{"formula": "Rh2AgB", "sg": "No. 164", "xc": "r2SCAN", "remark": "metallic, and in good metals electrons carry most of the heat", "bulk-to-shear modulus ratio": 4.63, "longitudinal sound velocity [km/s]": 4.45, "speed of sound (transverse waves) [km/s]": 1.82, "average speed of sound [km/s]": 2.06, "Debye temperature (Θ_D) [K]": 260, "minimum lattice thermal conductivity [W m⁻¹ K⁻¹]": 0.80}
{"formula": "CaIr2", "sg": "No. 194", "xc": "r2SCAN", "Drude plasma energy ħΩ_p [eV]": 4.32, "v_F,rms [×10⁵ m/s]": 4.32, "interconnect figure of merit ρλ [×10⁻¹⁶ Ω m²]": 12.1, "minimum unscreened plasma frequency [eV]": 4.23, "largest principal plasma frequency [eV]": 4.48, "ρλ along the most favorable axis [×10⁻¹⁶ Ω m²]": 11.5}
{"formula": "Mo12P7", "sg": "P-6", "xc": "r2SCAN", "real permittivity ε′ at 633 nm": 0.55, "imaginary part of the dielectric constant at a wavelength of 633 nm": 29}
{"formula": "Li2ReCl6", "sg": "Pnnm", "xc": "r2SCAN", "enthalpy of formation [eV atom⁻¹]": -1.42}
{"formula": "Y2Pt2Bi", "sg": "No. 127", "xc": "r2SCAN", "hyperbolic window width [eV]": 0.00, "mean interband ε″ (800–2500 nm)": 29}
{"formula": "Sr2Sb2S5", "sg": "No. 14", "xc": "HSE06", "calculated E_g [eV]": 2.63}
{"formula": "Y7SbAs5", "sg": "No. 63", "case": "121Sb Mössbauer resonance", "xc": "r2SCAN+rVV10", "Sb IS vs. InSb [mm/s]": 1.50, "e²qQ for Sb [mm/s]": 4.51, "electric field gradient V_zz at Sb [×10²¹ V/m²]": -10.3, "η of the EFG at Sb": 0.96}
{"formula": "Nb4CAs2", "sg": "No. 55", "xc": "r2SCAN", "niobium 4d occupation number per atom": 4.2, "barycentre of the filled part of the Nb 4d band referenced to the Fermi energy [eV]": -3.03, "carbon 2p occupation number per atom": 3.1, "barycentre of the filled part of the C 2p band referenced to the Fermi energy [eV]": -4.65, "arsenic 4s occupation number per atom": 1.5, "barycentre of the filled part of the As 4s band referenced to the Fermi energy [eV]": -12.22}
{"formula": "EuAs2O6", "sg": "No. 162", "xc": "r2SCAN+U", "avg. spin mag. moment per Eu (own + induced) [μB]": 7}
{"formula": "SnO", "sg": "Cmce", "xc": "r2SCAN+rVV10", "tin 5s occupation number per atom": 1.5, "barycentre of the filled part of the Sn 5s band referenced to the valence band edge E_v [eV]": -4.70, "tin 5p occupation number per atom": 1.3, "barycentre of the filled part of the Sn 5p band referenced to the valence band edge E_v [eV]": -3.36, "oxygen 2p occupation number per atom": 4.9, "barycentre of the filled part of the O 2p band referenced to the valence band edge E_v [eV]": -3.92}
{"formula": "Ca2Ni3N2", "sg": "No. 64", "xc": "r2SCAN", "magnitude of e²qQ/h at the N site [MHz]": 0.737, "highest N NQR frequency [MHz]": 0.686}
{"formula": "K3Cu(CN)4", "sg": "No. 161", "xc": "r2SCAN", "shortest C–N bond length [angstrom]": 1.17, "shortest Cu–C bond length [angstrom]": 1.93, "shortest K–N bond length [angstrom]": 2.80}
{"formula": "Sc2RhZn3", "sg": "No. 166", "xc": "r2SCAN", "stiffness coefficient c11 [GPa]": 173, "stiffness coefficient c12 [GPa]": 87.8, "stiffness coefficient c13 [GPa]": 81.0, "stiffness coefficient c33 [GPa]": 199, "stiffness coefficient c44 [GPa]": 68.1, "stiffness coefficient c14 [GPa]": 11.6}
{"formula": "Zn4MnSe5", "sg": "R3m", "xc": "r2SCAN", "cell volume per atom [Å³ per atom]": 23.2}
{"formula": "Na4Pd3PaO8", "sg": "No. 12", "xc": "r2SCAN", "enthalpy of formation [eV atom⁻¹]": -1.73}
{"formula": "YScNiPt", "sg": "F-43m", "xc": "r2SCAN", "yttrium 4d density of states at the Fermi energy per eV per yttrium atom": 0.54, "scandium 3d density of states at the Fermi energy per eV per scandium atom": 0.55, "nickel 3d density of states at the Fermi energy per eV per nickel atom": 0.55, "platinum 5d density of states at the Fermi energy per eV per platinum atom": 0.20}